Calculated properties

When ZrIn2Al [I-4m2] is calculated with r²SCAN, the ħω_p (intraband, unscreened) is 4.50 eV, the smallest principal value of unscreened ħω_p is 4.22 eV, the lowest plasmon energy is 13.54 eV, the solar energy absorption of an opaque layer is 47 %, the T_lum (film thickness 10 nm) is 13 % and the bandwidth of hyperbolic dispersion is 0.00 eV.
When BaNbTeO6 [P-31c] is calculated with r²SCAN, the ħω_p (intraband, unscreened) is 1.86 eV, the smallest principal value of unscreened ħω_p is 0.25 eV, the lowest plasmon energy is 0.93 eV, the interband absorption edge is 1.56 eV, the width of the transparency window above the plasmon is 0.63 eV and the solar energy absorption of an opaque layer is 81 %.
We ran r²SCAN on ScCo3Si2 [P6/mmm] and found that its ħω_p (intraband, unscreened) is 4.25 eV, its smallest principal value of unscreened ħω_p is 2.55 eV, its lowest plasmon energy is 20.29 eV, its −Re(ε)/Im(ε) at a wavelength of 633 nm is 0.18, its solar energy absorption of an opaque layer is 42 % and its T_lum (film thickness 10 nm) is 33 %.
When MgAg9Ga2 [P4/mmm] is calculated with r²SCAN, the ħω_p (intraband, unscreened) is 7.12 eV, the smallest principal value of unscreened ħω_p is 6.50 eV, the −Re(ε)/Im(ε) at a wavelength of 633 nm is 4.9, the solar energy absorption of an opaque layer is 15 %, the T_lum (film thickness 10 nm) is 48 % and the bandwidth of hyperbolic dispersion is 0.00 eV.
We ran r²SCAN on SrMgAl4 [P6/mmm] and found that its ħω_p (intraband, unscreened) is 6.44 eV, its smallest principal value of unscreened ħω_p is 4.48 eV, its lowest plasmon energy is 12.58 eV, its −Re(ε)/Im(ε) at a wavelength of 633 nm is 0.34, its solar energy absorption of an opaque layer is 32 % and its T_lum (film thickness 10 nm) is 19 %.
We ran r²SCAN on Zr4C2As [Cmcm] and found that its ħω_p (intraband, unscreened) is 2.87 eV, its smallest principal value of unscreened ħω_p is 2.17 eV, its lowest plasmon energy is 18.99 eV, its solar energy absorption of an opaque layer is 50 %, its T_lum (film thickness 10 nm) is 34 % and its bandwidth of hyperbolic dispersion is 0.00 eV.
We ran r²SCAN on MgAgAl [Pnma] and found that its ħω_p (intraband, unscreened) is 5.83 eV, its smallest principal value of unscreened ħω_p is 5.38 eV, its lowest plasmon energy is 10.63 eV, its −Re(ε)/Im(ε) at a wavelength of 633 nm is 0.16, its solar energy absorption of an opaque layer is 30 % and its T_lum (film thickness 10 nm) is 15 %.
When Ti4InBi [Cmmm] is calculated with r²SCAN, the ħω_p (intraband, unscreened) is 2.52 eV, the smallest principal value of unscreened ħω_p is 2.40 eV, the lowest plasmon energy is 16.56 eV, the solar energy absorption of an opaque layer is 45 %, the T_lum (film thickness 10 nm) is 23 % and the bandwidth of hyperbolic dispersion is 0.00 eV.
When KNa11 [P6/mmm] is calculated with r²SCAN, the ħω_p (intraband, unscreened) is 5.09 eV, the smallest principal value of unscreened ħω_p is 4.90 eV, the lowest plasmon energy is 5.62 eV, the −Re(ε)/Im(ε) at a wavelength of 633 nm is 16, the solar energy absorption of an opaque layer is 4 % and the T_lum (film thickness 10 nm) is 84 %.
We ran r²SCAN on Mg2Zn15Al2 [R-3m] and found that its ħω_p (intraband, unscreened) is 5.55 eV, its lowest plasmon energy is 12.47 eV, its −Re(ε)/Im(ε) at a wavelength of 633 nm is 0.73, its solar energy absorption of an opaque layer is 21 %, its T_lum (film thickness 10 nm) is 9 % and its bandwidth of hyperbolic dispersion is 0.00 eV.
We ran r²SCAN on AuSb2As [Pmm2] and found that its ħω_p (intraband, unscreened) is 6.98 eV, its smallest principal value of unscreened ħω_p is 6.22 eV, its lowest plasmon energy is 15.93 eV, its −Re(ε)/Im(ε) at a wavelength of 633 nm is 0.48, its solar energy absorption of an opaque layer is 23 % and its T_lum (film thickness 10 nm) is 11 %.
When YScTa2Ge2 [P4mm] is calculated with r²SCAN, the ħω_p (intraband, unscreened) is 3.54 eV, the smallest principal value of unscreened ħω_p is 2.13 eV, the lowest plasmon energy is 17.22 eV, the solar energy absorption of an opaque layer is 50 %, the T_lum (film thickness 10 nm) is 25 % and the bandwidth of hyperbolic dispersion is 0.00 eV.
We ran r²SCAN on ScMg2In5 [I4/mmm] and found that its ħω_p (intraband, unscreened) is 6.72 eV, its smallest principal value of unscreened ħω_p is 6.39 eV, its lowest plasmon energy is 11.67 eV, its −Re(ε)/Im(ε) at a wavelength of 633 nm is 1.0, its solar energy absorption of an opaque layer is 21 % and its T_lum (film thickness 10 nm) is 17 %.
When La4GaSbN [Cmcm] is calculated with r2SCAN+rVV10, the ħω_p (intraband, unscreened) is 2.03 eV, the smallest principal value of unscreened ħω_p is 1.93 eV, the lowest plasmon energy is 11.71 eV, the solar energy absorption of an opaque layer is 53 %, the T_lum (film thickness 10 nm) is 38 % and the bandwidth of hyperbolic dispersion is 0.00 eV.
We ran r²SCAN on Sc7Sb [Fm-3m] and found that its ħω_p (intraband, unscreened) is 2.39 eV, its lowest plasmon energy is 13.71 eV, its −Re(ε)/Im(ε) at a wavelength of 633 nm is 0.20, its solar energy absorption of an opaque layer is 43 %, its T_lum (film thickness 10 nm) is 31 % and its mean imaginary part of the interband dielectric function from 800 to 2500 nm is 37.
When Mg6Ir [Cmcm] is calculated with r²SCAN, the ħω_p (intraband, unscreened) is 4.75 eV, the smallest principal value of unscreened ħω_p is 3.92 eV, the lowest plasmon energy is 12.07 eV, the −Re(ε)/Im(ε) at a wavelength of 633 nm is 0.69, the solar energy absorption of an opaque layer is 28 % and the T_lum (film thickness 10 nm) is 26 %.